DFT results

With PBE, we obtain for HfO6Si2 (space group #21) a volume of 17.0 Å³/atom. With WC, we obtain for NiPdSi2 (space group #11) a volume of 13.4 Å³/atom. Calculations on Co2NiPtSi4 (space group #6) (uniaxial strain ∥ [010]: -2.4%) with GFN1-xTB (tight binding) (remark: doubtful: it relaxed to a cell whose proportions differ from the given one's by over 8%) yield a volume of 13.6 Å³/atom. Calculations on AlAu (space group #11) with PET-OMAD-S (machine-learned potential) yield a volume of 17.0 Å³/atom. With PBEsol, we obtain for ordered Sc0.75Ga0.25N (space group #166) a volume of 10.7 Å³/atom. With r2SCAN, we obtain for ScGeSbTe4 (space group Cmme) a volume of 30.4 Å³/atom. Calculations on L11 AgPt (space group #166) with PBEsol yield a volume of 15.6 Å³/atom. With PBE, we obtain for MoNb (space group #65) a volume of 16.9 Å³/atom.